crystal	space group	case	functional	remark	result
AsS2	P21	Mo on As's site	r2SCAN+rVV10, against HSE06's band edges	-	donor ionization energy 1.28 eV; defect acceptor level above the valence band edge 1.29 eV; ionisation energy of the defect's deepest level with respect to the closer band edge 0.78 eV
O1-NiO2	P-3m1, #164	point defect Rh_Ni	r2SCAN+rVV10, against HSE06's band edges	-	donor ionization energy 1.69 eV; defect acceptor level above the valence band edge 1.69 eV; ionisation energy of the defect's deepest level with respect to the closer band edge 0.79 eV; defect PL peak position 1.62 eV; classical capture barrier 8.94 eV
Ca3Al2O6	I4/mmm	-	r2SCAN+rVV10	-	electron density-of-states effective mass 1.09 m₀; valence-band DOS effective mass 2.16 m₀; smallest splitting between the lowest and next conduction bands near the conduction band minimum 1.03 eV; lightest principal electron mass 0.71 m₀; largest principal value of the conduction-band effective mass tensor 2.27 m₀; absolute CBM offset between spin channels 0.00 eV
Cu2CdSiTe2S2	C2	(100) surface	DFT (r2SCAN)	-	surface energy per unit area 0.27 J m-2
Zr5O2N5	C2/m, #12	point defect Li_i	DFT (r2SCAN)	-	Eb of one added Li atom -0.51 eV; insertion voltage for a single Li atom -0.51 V; partial atomic volume of a single added Li atom 5.4 Å^3; change in total magnetization of the cell upon insertion of one Li atom 0.00 μ_B
antiperovskite Ca3BiN	Pm-3m	-	DFT (r2SCAN)	-	crystallographic density Dx 4.90 g/cm³; decomposition energy (negative if stable) -124 meV per atom; crystal binding energy relative to isolated atoms 3.89 eV atom⁻¹
CaRhAgH6	F-43m, #216	-	hybrid DFT (HSE06)	-	calculated min. direct gap 4.64 eV
BaCu2Te2	Pnma, #62	-	r2SCAN+rVV10	-	degree of elongation of the equilibrium particle shape 1.09; degree of flatness of the equilibrium particle shape 1.01; area-averaged γ of the equilibrium crystal shape (ECS) 0.60 J m-2; formation energy ΔEf for a 5 nm crystallite -0.750 eV atom⁻¹; sphericity of the equilibrium crystal shape 0.96
Nd2GeO5	P21/c, #14	-	G0W0@r2SCAN	4f levels left out	calculated Eg (G0W0) 6.40 eV
Hf2Ni3Rh3	Pmmm, #47	(112) surface plane	DFT (r2SCAN)	-	meta-GGA (r2SCAN) adsorption energy for *H -0.941 eV
Sc2Hf3BN4	C2/m	-	DFT (r2SCAN)	-	mean atomic volume 12.0 Å3/atom
Mo2O3	R-3c, #167	-	r2SCAN, harmonic	-	softest optical mode frequency at the Γ point (r2SCAN, negative for an unstable mode) 237 cm^-1; highest optical phonon frequency at the Gamma point calculated with r2SCAN without LO/TO splitting 721 cm^-1; min. cell-doubling phonon freq. (r2SCAN, imaginary as negative) 158 cm^-1; most negative vibrational frequency with the r2SCAN meta-GGA (0 if all frequencies are real) 0 cm^-1; maximum phonon frequency (r2SCAN) 721 cm^-1; mean phonon wavenumber at the r²SCAN level 406 cm^-1
realgar (As4S4)	P21/c, #14	point defect H_i	the study of a defect (r2SCAN+rVV10, against HSE06's band edges)	-	ΔHf of the defect at EF = E_VBM + Eg/2 in its most favorable growth limit 1.66 eV
Sr24Ge7SiO40	Imm2	-	r2SCANh	-	calculated band gap with SOC 4.46 eV; crystallographic density Dx 5.17 g/cm³; decomposition energy (negative if stable) 23 meV per atom
Mn5Al	Cmmm, #65	(010) surface plane	RPBE	relaxed again to a volume 8% smaller than its try's	RPBE ΔE_ads(*H) -0.44 eV; ΔE_NH* (RPBE) -0.81 eV; energy of adsorption of H minus that of NH using the Hammer–Hansen–Nørskov revised PBE (RPBE) functional 0.37 eV
Sc3AlO6	Ia-3	-	DFT (r2SCAN)	-	area-averaged γ of the equilibrium crystal shape (ECS) 1.09 J m-2; Wulff area ratio A_{hkl}/A_total for the dominant form 100 %; degree of flatness of the equilibrium particle shape 1; degree of elongation of the equilibrium particle shape 1; sphericity of the equilibrium crystal shape 0.85; formation energy ΔEf for a 5 nm crystallite -3.553 eV atom⁻¹